[PBEsol on HSE06 geometries] monoclinic hafnia (#14), substitutional S impurity at the O site (SO), defect charge +3, S = 1/2, O position (3 × Hf, d_avg = 2.08 Å), ~C1 point symmetry (remark: this charge is never the stable one): integrated spin density summed over all Hf sites = 0.06 electrons, integrated spin density summed over all O sites = 0.50 electrons, integrated spin density summed over all S sites = 0.45 electrons